First-principles data

reaction Mo(cyclo[C(CHCH3)CHCHCHCHCH])(PhEt)* → Mo(PhEt)* + cyclo[C(CHCH3)CHCHCHCHCH]* on Mo(321), PhEt: ethylbenzene; rev-vdW-DF2 (remark: this method missed its lab check; close to its periodic image, so may depend on the cell's size; only an estimate, as no saddle converged); energy barrier for the surface reaction from the adsorbed initial state: 1.87 eV
loss of one Cl atom from adsorbed SiCl₂N(CH₃)₂ to the surface, forming SiClN(CH₃)₂* and Cl*, on Si-terminated TiSi₂ (C54) (111); RPBE//rev-vdW-DF2; energy barrier for the surface reaction from the adsorbed initial state: 0.68 eV
reaction Co(CH₃N(CH₂)CH₂CH₂N(CH₃)CH₃)* → Co* + CH₃N(CH₂)CH₂CH₂N(CH₃)CH₃* on Co/Si-terminated CoSi(100); optB88-vdW//rev-vdW-DF2 (remark: the same calculation in rev-vdW-DF2 missed its lab check; DFT didn't follow the whole path); energy barrier for the surface reaction from the adsorbed initial state: 2.07 eV
cyclo[CH(SiCl)CHCHCHCH]* → Cp* + SiCl* (* = adsorbed) on Si-terminated tetragonal MoSi₂(112); optB88-vdW//rev-vdW-DF2 (remark: the same calculation in rev-vdW-DF2 missed its lab check; the surface itself rearranges); energy barrier for the surface reaction from the adsorbed initial state: 0.86 eV